First-principles data

crystal & functional & share of atoms swapped into the seed layer [%] \\
\hline
Al(100) homoepitaxy under −2% strain at 240 K and a deposition rate of 0.5 ML/s & PBE hop and exchange barriers with kinetic Monte Carlo & 0.0 \\
Pd(100) homoepitaxy under +2% strain at 540 K and a deposition rate of 100 ML/s & PBE hop and exchange barriers with kinetic Monte Carlo & 0.0 \\